Computed values

DD-PBE0 on HSE06 geometries predicts that the Li_Al–O_N center in aluminum nitride AlN (charge 0, spin 1/2, about Cs symmetry, nucleus: Al with 4 N at 1.87 to 1.91 Å, 1.89 Å from the atom with the most spin, mean of 2 alike) has a quadrupole coupling eQVzz/h of ²⁷Al of 5.43 MHz and a net spin on the atom (in its Voronoi cell) of -0.003 electrons.